DFT results

crystal, symmetry, system, theory, result
Ga4C3, No. 166, -, DFT-PBEsol, ΔHf 0.50 eV atom⁻¹
Al2GaAs2Sb, No. 44, -, DFT-PBEsol, ΔHf -0.29 eV atom⁻¹
MoW3Si8, No. 10, +3% biaxial strain in the (010) plane, DFT-r2SCAN, maximum distance from Mo to its first-shell neighbors 2.704 Å; lattice strain perpendicular to the (010) planes -1.004 %
CaMgMnO4, Fmm2, -, mBJ, net magnetization 0.00 Bohr magnetons per atom
Pt2GeSi, No. 4, -, PET-OMat-S (machine-learned potential), bulk modulus K 157 GPa
AlGaInN3, No. 156, +1.5% biaxial strain in the (11-20) plane, DFT-PBE, lowest ω_opt(Γ) (< 0 if imaginary) 82.34 cm^-1; mean electronic dielectric constant ε∞ 8.304; zero-frequency electronic refractive index (directional average) 2.882
In2Cu2S3Se, No. 5, -1.5% biaxial strain in the (001) plane, DFT-PBEsol, atomic volume 21.3 A^3/atom
GaCa2Sb, No. 38, -, LAK, electronic density of states near the Fermi level (within about 0.2 eV) 0.522 states/eV per atom; average vF 3.610 10⁵ m/s